Calculated properties

Within PBEsol, a Sn-on-As substitution in La₅In₂As (#140) (1 in 4) is found to have a density of states within about 0.4 eV of the Fermi level of 0.991 states/eV per atom.

Within PBEsol, a Pb-on-In substitution in PdNi₄In (#216) (1 in 4) is found to have a density of states within about 0.4 eV of the Fermi level of 1.188 states/eV per atom.

Ca3Cu2Al7 (C2/m) was studied in PBEsol, where its density of states within about 0.4 eV of the Fermi level equals 0.390 states/eV per atom.

Within PBEsol, Sn3Sb2Se6 (P-31m) (remark: doubtful) is found to have a density of states within about 0.4 eV of the Fermi level of 0.174 states/eV per atom.